With r2SCAN molecular dynamics, we obtain for the recoil ejection of O from the surface of bare amorphous HfO2 (kick along the outward normal to the O atom, which has 3 O-Hf bonds to the surface and lies 1.21 Å below the highest atom, 1.19 nm² cell at 0 K, one trajectory after a recoil of 11.13 eV) (remark: a learned potential made the glass) a force pulling the O back (at 4.74 fs) of 4.74 eV/Å, a force pulling the O back (at 10.08 fs) of 6.00 eV/Å, a force pulling the O back (at 15.48 fs) of 5.30 eV/Å, a force pulling the O back (at 23.62 fs) of 2.59 eV/Å, a force pulling the O back (at 34.92 fs) of 1.27 eV/Å and a force pulling the O back (at 45.81 fs) of 0.92 eV/Å. With r2SCAN molecular dynamics, we obtain for the recoil ejection of O from the surface of initially bare cubic TaN(100), then modified (N replaced by O: 1.3 per nm²) (kick along the outward normal to the O atom, which has 1 O-Ta bond to the surface and is outermost, 0.77 nm² cell at 0 K, one trajectory after a recoil of 9.049 eV) a force pulling the O back (at 5.51 fs) of 7.46 eV/Å, a force pulling the O back (at 12.94 fs) of 3.72 eV/Å, a force pulling the O back (at 23.48 fs) of 1.80 eV/Å, a force pulling the O back (at 35.14 fs) of 0.94 eV/Å and a force pulling the O back (at 51.83 fs) of 0.39 eV/Å.